DFT results

A free-standing 2D crystal of trigonal Ga2TeSe (P3m1, no. 156) (layer count 3) was studied in r2SCAN meta-GGA (remark: doubtful), where its E_vac − E_CBM equals 4.24 eV.

A (11-20) thin film of SrAl2Si2 (thickness ≈ 8 Å, indices referred to the ordered cell, Ca substituted for the outermost Sr) was studied in DFT (PBEsol), where its E_vac − E_CBM equals 3.58 eV.

Within HSE06@PBE, the (110) surface of beta-SiC (12.3 Å slab, dangling bonds saturated with H) is found to have an E_vac − E_CBM of 2.91 eV.

The (11-20) surface of 2H-ScCuO2 (P63/mmc) (8.0 Å film) was studied in r2SCAN meta-GGA, where its E_vac − E_CBM equals 1.73 eV.

The (11-20) surface of rhombohedral Al2AsSb (R3m, no. 160) (film 6.3 angstroms in thickness) was studied in WC, where its E_vac − E_CBM equals 4.92 eV.

Within HSE06@PBE, a free-standing 2D crystal of 1T-SnS2 (layer count 5) is found to have an E_vac − E_CBM of 4.99 eV. When SnS2 (P-3m1) is measured, the electron affinity is 4.16 eV (single crystal, 300 K, slight surface contamination, possible band bending, XPS and IPES).

The (11-20) surface of trigonal GaAlP2 (P3m1, no. 156) (film 9.7 angstroms in thickness) was studied in revPBE+D3, where its E_vac − E_CBM equals 3.82 eV.

Within DFT (PBE), the (100) surface of Mg6SiSnGe (Imm2) (9.2 Å film) is found to have an E_vac − E_CBM of 3.38 eV.